DFT results

| Crystal | Symmetry | System | Theory | Remark | Surface energy [J/m2] |
|---|---|---|---|---|---|
| Hf₂IrO₈W | Cmm2 | (100) surface plane, 10.2 Å film | DFT-PBEsol | doubtful: the cell isn't fully relaxed | 1.7 |
| PtNi2Cu3 | P-6m2 | (11-20) surface, 5.2 Å film | HISS | doubtful: it includes the strain energy of another functional's geometry | 0.9 |
| L12 Ni₃Si | - | (311) surface plane, 5.2 Å film | r²SCAN+rVV10 | - | 2.8 |
| AgAu₂Zn | P4/mmm | (110) surface plane, 6.3 Å film | r²SCAN+D3(BJ) | - | 1.3 |
| ScTeZr | P4/nmm | (100) surface plane, 12.2 Å film | DFT-PBEsol | - | 1.2 |
| CaCuSb | P6₃/mmc | (11-20) surface plane, 6.6 Å film | DFT-PBEsol | - | 1.0 |
| Al₄CoPt₂ | R-3m | (0001) surface plane, 20.3 Å film | LDA (VWN) | doubtful: it includes the strain energy of another functional's geometry | 1.6 |
| InRu₃Sc₂ | Cmmm | (100) surface plane, 8.8 Å film | DFT (r2SCAN) | - | 2.0 |
| Ag₇Cu₃ | P4mm | (110) surface plane, 8.0 Å film | PET-OMAD-S (machine-learned potential) | - | 1.3 |
| Zr2InAl | Pmmm | (110) surface, 10.0 Å film | HSE03 | doubtful: it includes the strain energy of another functional's geometry | 1.5 |
| HfPd₃ | R-3m | (0001) surface plane, 11.5 Å film | DFT (r2SCAN) | - | 1.7 |
| In5PAs4 | Imm2 | (100) surface, 4.3 Å film | hybrid DFT (HSE06) | - | 0.4 |